compound	case	theory	remark	result
gaseous BH2(NH3)	name: amminedihydridoboron	B2GP-PLYP-D3(BJ)//ωB97X-D3(BJ)	not checked against measurements	vertical ionisation energy (VIE) 6.06 eV; adiabatic IE 5.55 eV; AEA (anion consists of loosely bound fragments) 1.46 eV; vertical electron detachment energy of the weakly bound anionic fragment complex 1.31 eV
gaseous FeBr2	name: iron dibromide	r2SCAN-D4//ωB97X-D3(BJ)	not checked against measurements	vertical ionisation energy (VIE) 9.32 eV; adiabatic IE 9.20 eV; electron affinity at the fixed neutral geometry 2.18 eV; adiabatic electron affinity 2.18 eV; first VDE of the corresponding monoanion 2.26 eV
gaseous SnCl3(SMe)	name: trichloro(methanethiolato)tin	ωB97M-V//ωB97X-D3(BJ)	not checked against measurements	vertical ionisation energy (VIE) 9.85 eV; adiabatic IE 9.36 eV; electron affinity at the fixed neutral geometry 0.82 eV; adiabatic electron affinity 2.11 eV; first VDE of the corresponding monoanion 3.44 eV
gaseous RhF4	name: rhodium tetrafluoride	CCSD(T)//ωB97X-D3(BJ)	not checked against measurements; a large triples correction	vertical ionisation energy (VIE) 12.93 eV; first VDE of the corresponding monoanion 5.30 eV
gaseous Si(NH2)(OMe)	name: amido(methoxo)silicon	CCSD(T)//ωB97X-D3(BJ)	not checked against measurements	vertical ionisation energy (VIE) 8.95 eV; adiabatic IE 8.39 eV
gaseous HfCp(OH)	name: (cyclopentadienyl)(hydroxo)hafnium	ωB97M-V//ωB97X-D3(BJ)	not checked against measurements; spin-contaminated	vertical ionisation energy (VIE) 6.39 eV; adiabatic IE 6.10 eV; electron affinity at the fixed neutral geometry 0.17 eV; adiabatic electron affinity 0.19 eV; first VDE of the corresponding monoanion 0.20 eV
gaseous Mo(NtBu)Me	name: (tert-butylimido)(methyl)molybdenum	ωB97M-V//ωB97X-D3(BJ)	not checked against measurements	vertical ionisation energy (VIE) 7.20 eV; adiabatic IE 6.38 eV; electron affinity at the fixed neutral geometry 0.85 eV; adiabatic electron affinity 0.94 eV; first VDE of the corresponding monoanion 0.95 eV
gaseous Bi(OMe)2	name: dimethoxobismuth	ωB97M-V//ωB97X-D3(BJ)	not checked against measurements	vertical ionisation energy (VIE) 7.66 eV; adiabatic IE 7.19 eV; electron affinity at the fixed neutral geometry 1.24 eV; adiabatic electron affinity 1.55 eV; first VDE of the corresponding monoanion 1.65 eV
gaseous P(tBu)	name: (tert-butyl)phosphorus	CCSD(T)//ωB97X-D3(BJ)	not checked against measurements	vertical ionisation energy (VIE) 8.73 eV; IP_ad (cation rearranges during geometry optimization) 7.35 eV; electron affinity at the fixed neutral geometry 0.74 eV; adiabatic electron affinity 0.85 eV; first VDE of the corresponding monoanion 0.84 eV
gaseous LaCl2I	name: dichloroiodolanthanum	CCSD(T)//ωB97X-D3(BJ)	-	vertical ionisation energy (VIE) 9.69 eV
gaseous BiF	name: bismuth monofluoride	CCSD(T)//ωB97X-D3(BJ)	not checked against measurements	vertical ionisation energy (VIE) 8.36 eV; adiabatic IE 8.34 eV; electron affinity at the fixed neutral geometry 1.24 eV; adiabatic electron affinity 1.38 eV; first VDE of the corresponding monoanion 1.39 eV
gaseous CuMe2	name: dimethylcopper	ωB97M-V//ωB97X-D3(BJ)	not checked against measurements; spin-contaminated	vertical ionisation energy (VIE) 8.52 eV
gaseous CuS	name: copper monosulfide	ωB97M-V//ωB97X-D3(BJ)	not checked against measurements	vertical ionisation energy (VIE) 8.58 eV; adiabatic IE 8.59 eV; electron affinity at the fixed neutral geometry 1.89 eV; adiabatic electron affinity 1.91 eV; first VDE of the corresponding monoanion 1.90 eV
gaseous MoSF2	name: difluorosulfidomolybdenum	B2GP-PLYP-D3(BJ)//ωB97X-D3(BJ)	not checked against measurements; spin-contaminated	vertical ionisation energy (VIE) 9.44 eV; adiabatic IE 8.96 eV; electron affinity at the fixed neutral geometry 1.88 eV; adiabatic electron affinity 2.14 eV; first VDE of the corresponding monoanion 2.51 eV
gaseous MgCl(OEt)	name: chloro(ethoxo)magnesium	B2GP-PLYP-D3(BJ)//ωB97X-D3(BJ)	not checked against measurements	vertical ionisation energy (VIE) 9.91 eV; adiabatic IE 9.39 eV; electron affinity at the fixed neutral geometry 0.17 eV; adiabatic electron affinity 0.70 eV; first VDE of the corresponding monoanion 1.62 eV
gaseous SiCl2(SMe)	name: dichloro(methanethiolato)silicon	r2SCAN-D4//ωB97X-D3(BJ)	not checked against measurements	vertical ionisation energy (VIE) 8.27 eV; adiabatic IE 7.18 eV; electron affinity at the fixed neutral geometry 1.42 eV; adiabatic electron affinity 2.39 eV; first VDE of the corresponding monoanion 3.19 eV